Calculated properties

Within HSE06 hybrid DFT, P_Hf in HfO4Zr [P2_1] (ordered alloy) is found to have a shortest P–O separation, defect charge +1 of 1.54 Å, an off-center displacement of P (charge state +1) of 0.70 Å, a shortest P–O separation, defect charge -1 of 1.63 Å and an off-center displacement of P (charge state -1) of 0.60 Å.